Compound, System, Method, Remark, Result
(10-10) 180° domain wall in wurtzite GaP, the zigzag inversion boundary IDB*, RPA@r²SCAN on r²SCAN+rVV10 geometries, "not checked against measurements; in a short cell, with convergence untested", "domain wall energy per unit area 269 mJ/m²; ΔE‡ for a one-step displacement of the whole domain wall, per wall area 522.0 mJ/m²"
methylated amorphous SiO₂ with 2.8 × 10¹⁴ Si-CH₃/cm² and 1.4 × 10¹⁴ OH/cm² (SiOCH model), "reaction O-H* + Ru(EtCp)2 → O-Ru(EtCp)* + EtCpH (Ru(EtCp)2 = bis(ethylcyclopentadienyl)ruthenium), 1.45 nm² cell", r²SCAN+rVV10, not checked against measurements; one patch of a glass that a learned potential made; the slab may have a lower form, "reaction energy with the products still adsorbed, referenced to the separated reactants 0.25 eV; energy of the separated products relative to the separated reactants 1.98 eV; gaseous product desorption energy 1.73 eV"
"aqueous conversion of [Sr(C2H3O2)(H2O)8]⁺ (capped square antiprismatic, singlet, ligand bound by 1 carboxyl O) to [Sr(C2H3O2)(H2O)7]⁺ (dodecahedral, singlet, ligand bound by 1 carboxyl O)", "balanced by liquid water; ligand, in any protonation state: acetate", r²SCAN-D4/SMD//B3LYP-D4 with no outer waters, not checked against measurements, ΔG° at 25 °C -3.2 kJ/mol
gas-phase reaction SbMe3 + H2O → SbMe2(OH) + CH4, -, PBE0-D3(BJ), -, absolute wavenumber of the transition state's imaginary normal mode 1053 cm⁻¹; length of the O-H bond being cleaved at the first-order saddle point 1.123 angstrom; length of the Sb-C bond being cleaved at the first-order saddle point 2.612 angstrom; d(C-H) of the forming bond in the transition state 1.505 angstrom; d(Sb-O) of the forming bond in the transition state 2.248 angstrom
a-TiO₂ slab with 4.1 surface OH per nm², "reaction O-H* + Ru(EtCp)(dmpd) → O-Ru(dmpd)* + EtCpH (Ru(EtCp)(dmpd) = (2,4-dimethylpentadienyl)(ethylcyclopentadienyl)ruthenium), 1.46 nm² cell", rev-vdW-DF2//r²SCAN+rVV10, r2SCAN+rVV10 missed its lab check on barriers; one patch of a glass that a learned potential made, activation energy from the adsorbed state 1.54 eV; saddle-point energy relative to the isolated reactants 0.27 eV
amorphous In-Ga oxide (In:Ga = 3:1), "In atom (neighbours O at 2.07, 2.11, 2.11, 2.19 and 2.25 Å; nearest metal In at 3.16 Å; 2.31 Å from the defect) at an O vacancy (charge +2; the missing O was bonded to 3 In; nearest metals In at 2.2 Å, In at 2.3 Å, In at 2.3 Å, In at 3.6 Å and In at 3.6 Å)", LAK ΔSCF on r²SCAN geometries, "not checked against measurements; a learned potential made the glass; without the cell's charged background, about 0.2 eV higher per unit of positive charge", In 3d XPS binding energy shift vs. the mean over In atoms in the defect-free film 0.26 eV
free-electron attachment to gas-phase Sn(OAc) producing the atomic tin anion and neutral OAc, -, B2GP-PLYP-D3(BJ)//ωB97X-D3(BJ), not checked against measurements, thermochemical threshold at 0 K 2.93 eV
"H-capped Si(111) surface, one H per top-layer Si atom", "reaction Si-H* + MoO2Cl2 → Si-MoO2Cl* + HCl (ligand exchange on a hydrogen-ended surface), 1.15 nm² cell", r²SCAN+rVV10, -, "change in activation energy on including ZPE, with the adsorbed state as the initial state -0.09 eV; zero-point vibrational energy (ZPVE) correction to the TS energy, relative to the separated reactants -0.08 eV; change in the pre-reaction adsorption energy on including ZPE 0.01 eV; zero-point correction to ΔE_rxn, from the separated reactants to the separated products -0.05 eV"
"PH3 adsorbed on hydroxylated bixbyite In2O3(111), with 3.4 bridging OH per nm²", "coverage 0.56 per nm², intact", r²SCAN+rVV10, not checked against measurements, "E_slab+ads − E_slab − E_ads,free -0.64 eV"
"the aqueous conversion of [Ti(HPO4)(OH)3(H2O)2]⁻ (distorted octahedral, singlet, ligand bound by 1 phosphoryl O, protonated at phosphoryl O) to [Ti(HPO4)(OH)3(H2O)]⁻ (octahedral, singlet, ligand bound by 2 phosphoryl O, protonated at phosphoryl O)", "balanced by liquid water; ligand, in any protonation state: phosphate", PBE0-D3(BJ)/SMD//B3LYP-D4 with no outer waters, not checked against measurements, ΔG° at 25 °C -6.5 kJ/mol
clean W(110) surface, "reaction HfCp(OMe)3 → C8H13HfO3* + H* (by C-H scission; HfCp(OMe)3 = (cyclopentadienyl)trimethoxohafnium) at a full inhibitor layer of bis(dimethylamino)dimethylsilane (bound by SiMe2(NMe2)2 → SiC4H12N* + C2H6N*; 1.3 per nm²), 1.48 nm² cell", r²SCAN+rVV10, -, Bader charge on the reacting W atom in the transition state 0.30 e; Bader charge on the reacting C atom in the transition state 0.34 e; Bader charge on the reacting H atom in the transition state -0.19 e
underdense amorphous InGaZnO₄ of density 4.75 g/cm³, "Zn atom (neighbours O at 1.94, 1.98, 1.99 and 2.44 Å; H at 1.78 Å; nearest metal Ga at 2.92 Å; 1.78 Å from the defect) at an O vacancy holding two H (charge 0; as two H on metals; the missing O was bonded to 2 In and 1 Zn; nearest metals In at 2.1 Å, In at 2.5 Å, Zn at 2.5 Å, Zn at 2.6 Å and Zn at 3.7 Å)", LAK on r²SCAN geometries, such values missed their lab check; a learned potential made the glass, zinc-67 quadrupolar coupling C_Q 14.2 MHz; EFG asymmetry parameter η 0.78